Computed values

the gas-phase reaction MoCl5 + Si(OH)2(OSiH3)2 → Mo(OSi(OH)(OSiH3)2)Cl4 + HCl (second reactant: a molecular model of a geminal silanol; surface modeled: silica) was studied in PW6B95-D3(BJ)//ωB97X-D3(BJ) (remark: not checked against measurements), where its H(TS) − H(separated reactants) at 298 K on the doublet (S = 1/2) surface equals -7.5 kJ/mol. Fe substituting for Al at the (111) antiphase boundary in cubic Al3Sc (Pm-3m) (one half-crystal displaced by 1/2[1-10] relative to the other) was studied in RPBE on r2SCAN geometries (remark: not checked against measurements), where its E_seg at the site nearest the fault plane, negative for binding equals 0.228 eV and its E_seg at the most stable site near the fault, negative for binding equals -0.147 eV. the second transition state in the aqueous oxidation of the Si-Si bond of SiH2(OH)-Si(SiH3)3 (a cluster model of silicon) by peracetic acid (3 further explicit waters, etchant at 1 mol/L, multistep oxidation; at this point: Si-O forms, Si-Si breaks and O-O breaks) was studied in B3LYP-D4/C-PCM, where its Si–Si distance to the leaving group equals 2.433 Å and its abs(ν_imag) equals 367 cm-1. an isolated Ne⁰–As⁰ atom pair (lowest-energy state found, with respect to the isolated atoms) was studied in scalar-relativistic MP2 (remark: not checked against measurements), where its pair interaction energy at an interatomic distance of 2.8 Å equals 0.140 eV, its pair interaction energy at an interatomic distance of 3 Å equals 0.067 eV and its pair interaction energy at an interatomic distance of 3.25 Å equals 0.023 eV. Within RPBE on rescaled rev-vdW-DF2 geometries, I in place of one Ti atom in the top plane of the Si/Ti-terminated C54-TiSi2(131) surface (axes a < b < c, I relaxes off the site) (remark: the same calculation in rev-vdW-DF2 missed its lab check on pure metals; metastable, as the impurity lies lower away from the site) is found to have a reaction energy for substituting I for Ti, consuming HI(g) and yielding ½ H2(g) and Ti(s) of 0.64 eV. Within rev-vdW-DF2, NO_ad on N-term. ε-TaN(10-11) is found to have a change in zero-point vibrational energy (ZPVE) upon adsorption of 0.05 eV, a net charge of the adsorbed species by Bader analysis of -1.52 e, an adsorption-induced work function change at a coverage of one adsorbate per 1.12 nm² of 0.36 eV and a highest harmonic vibrational frequency of the adsorbate of 746 cm-1. Within PBEsol ΔSCF on r2SCAN+rVV10 geometries, a C atom (bonded to 2 O and C, and to Ru of the surface) of intact adsorbed CF3COOH on clean Ru(0001) surface (adsorption density 0.99 nm⁻²) (remark: its lab check passed, but had no case like this) is found to have a C 1s core-level binding energy relative to EF (calibrated against one experimental peak) of 286.36 eV. Within r2SCAN+rVV10//rev-vdW-DF2, the reaction TaCp(CO)3* → Ta(CO)3* + (Cp)* on Al-terminated Al3Ta(110) (remark: the same calculation in rev-vdW-DF2 missed its lab check; the path may rise further; only an estimate, as no saddle converged) is found to have an activation barrier relative to the adsorbed reactant of 1.66 eV.